Simulation summary

Compound & Case & Theory & Remark & Forward reaction barrier relative to the local minimum directly before the TS [eV] & Reverse barrier from the local minimum just after the transition state [eV] \\
\hline
the reaction Ru(dmpd)* + O* → Ru(CH3C(CH)CHC(CH2)CH3)* + OH* on Ru(10-15) & dmpd: 2,4-dimethylpentadienyl & non-spin-polarized r²SCAN+rVV10//rev-vdW-DF2 in VASP & the same calculation in rev-vdW-DF2 missed its lab check; these minima needn't be the lowest & 1.416 & 0.343 \\
CCHCHCC(ads) → CCHCHC(ads) + C(ads) on Ir(211) & - & non-spin-polarized r²SCAN+rVV10//rev-vdW-DF2 & the same calculation in rev-vdW-DF2 missed its lab check; these minima needn't be the lowest & 0.998 & 0.093 \\